With RPBE on r2SCAN geometries, we obtain for La migration by the vacancy mechanism in TiAl3 in I4/mmm (on Al's site, paired with a vacancy of Al) (remark: not checked against measurements; activation energies built on it missed their lab check) a migration barrier (within the (001) plane) of 1.94 eV, a upper bound on the migration barrier (in all three dimensions) of 2.49 eV and a top of the highest hop in which the guest moves (above the lowest guest-vacancy pair) of 1.94 eV.
With ωB97M-V/C-PCM//B3LYP-D4 with no outer waters, we obtain for the displacement of one H₂O from [Pt(H₂O)₄]²⁺(aq) by C₂H₃O₂⁻(aq) to form [Pt(C₂H₃O₂)(H₂O)₃]⁺(aq) (ligand, in any protonation state: acetate) (remark: the same calculation in ωB97M-V/SMD missed its lab check) a log10 of the binding constant at 25 °C of 24.3.
Calculations on the CH₃OH/Mo(111) adsorption system with r2SCAN+rVV10//rev-vdW-DF2 (remark: the same calculation in rev-vdW-DF2 missed its lab check) yield an adsorption energy (negative if bound) of -1.03 eV and a formation energy (against CH4(g), H2O(g) and H2(g)) of 0.25 eV.
Calculations on a 5-layer stack of BN in Ab Ca Bc Ca Ac stacking (atomic planes listed from the bottom, A/B/C for anions and a/b/c for cations) with r2SCAN+rVV10 (remark: not checked against measurements) yield an interlayer binding energy (per interface) of 21.48 meV/Å², an electrostatic potential step (vacuum above minus below) of -119.7 mV and an out-of-plane 2D polarization (positive upward) of -1.060 pC/m.
Calculations on the fluorine-on-oxygen substitutional defect in amorphous indium-gallium-zinc oxide (In:Ga:Zn molar ratio of 1:4:1) (parent site O, CN = 3: Ga (1.91 Å), Zn (1.92 Å), In (2.44 Å)) with r²SCAN (remark: a learned potential made the glass; not checked against measurements; one site in one model) yield a transition level below conduction band (+1/-1) of -0.66 eV.
Calculations on an H2O impurity (one molecule, intact or as two OH) in amorphous 1:3:6 In-Ga-Zn oxide (at a site beside a void where it rests at charge 0 as two hydroxyls, with O bonded to Zn at 2.02 Å, Zn at 2.12 Å, In at 2.28 Å, and O bonded to Zn at 1.97 Å, Ga at 1.99 Å) with DD-PBE0 (remark: a learned potential made the glass; not checked against measurements, and a related check on crystals missed; one site in one model) yield an energy as two hydroxyls less that as the whole molecule of -0.38 eV.
Calculations on a Ga atom (bonded to 4 O; 2.75 Å from the defect) at interstitial H (charge -1; as a hydroxyl; nearest metals Ga at 2.4 Å, Zn at 2.5 Å, Zn at 2.5 Å, In at 2.6 Å and Ga at 2.8 Å) in amorphous indium gallium zinc oxide with an atomic ratio of In:Ga:Zn = 1:2:1 with r²SCAN (remark: not checked against measurements; a learned potential made the glass; metals trap two of the electrons, and in HSE06 such forms are almost never as stable as charge +1; without the cell's charged background, about 0.2 eV higher per unit of positive charge; with the core hole its sign may differ) yield an initial-state Ga 1s binding-energy shift (relative to its element's mean in the defect-free film) of -0.07 eV and an initial-state Ga 1s binding-energy shift (relative to the same atom without the defect) of 0.00 eV.
With B2GP-PLYP-D3(BJ)//ωB97X-D3(BJ), we obtain for the electron-induced cleavage of a free Ni(CO)₂(PH₃) molecule into neutral Ni(CO)₂, the PH₃⁺ fragment ion and 2 outgoing electrons (remark: not checked against measurements) a thermochemical threshold energy at 0 K of 11.15 eV.